GGA-PBEsol gives Ti2In [P63/mmc] a cell volume per atom of 17.9 Å³/atom.
MACE-MPA-0 (machine-learned potential) predicts that Ca2NCl [P63/mmc, #194] has a cell volume per atom of 19.4 Å³/atom.
r2SCAN meta-GGA predicts that intermetallic Au3AgSn3 [R-3, #148] has a cell volume per atom of 23.6 Å³/atom.
MACE-MPA-0 (machine-learned potential) predicts that intermetallic ScNi3Ga2 [P63/mmc, #194] has a cell volume per atom of 13.8 Å³/atom.
PET-OMat-S (machine-learned potential) predicts that intermetallic Co4Al3Ga5 [P-43m, #215] has a cell volume per atom of 15.1 Å³/atom.
GGA-PBEsol gives strontium gold arsenide (SrAuAs) [P-6m2, #187] a cell volume per atom of 24.1 Å³/atom.
SevenNet-l3i5 (machine-learned potential) predicts that LaCu2F6 [C2/m] has a cell volume per atom of 15.2 Å³/atom.
GGA-PBEsol predicts that SrPtTeO6 [P312, #149] has a cell volume per atom of 14.1 Å³/atom.